{"compound": "Mn3BC", "space_group": "Cmcm", "method": "r2SCAN", "magnetic moment [μB per atom]": 1.5}
{"compound": "S(02-21) surface", "space_group": "R-3, #148", "method": "r²SCAN+rVV10", "surface energy [J/m²]": 0.2}
{"compound": "Ni4AlGeO8", "space_group": "R3m", "method": "r²SCAN+U", "magnetic moment [μB per atom]": 0.2}
{"compound": "MgFeAl2", "space_group": "Cmcm", "system": "double counting: fixed, bands: pbesol, kelvin: 600", "method": "PBEsol+DMFT at 600 K with a fixed double counting", "magnetic ions' share of the states at the poorer edge of the gap by DMFT, taken as 0 if there is no gap or a wide band sets it [%]": 0.00}
{"compound": "Ag2CdO4", "space_group": "I41/a, #88", "system": "gap: HSE06, wavelength: 589, thickness: 500", "method": "r²SCAN with independent particles and HSE06's gap, at 589 nm", "refractive index at 589 nm, if that lies below the direct gap": 3.22, "birefringence at 589 nm, if that lies below the direct gap": 0.395}
{"compound": "RhVS4", "space_group": "P-3m1, #164", "method": "r²SCAN+rVV10", "formation energy [eV per atom]": -0.6}
{"compound": "CuCoAuSe3", "space_group": "Pca21, #29", "method": "r²SCAN+rVV10", "remark": "the magnetic order is undecided", "largest atomic moment [μB]": 1.10, "magnetisation [T]": 0.08, "size of the spin polarisation at Fermi level [%]": 26, "lead of parallel spins over the best other order [meV per magnetic atom]": 0.0}
{"compound": "Al6TaV3O16", "space_group": "P-1, #2", "method": "HSE06", "formation energy [eV per atom]": -3.0}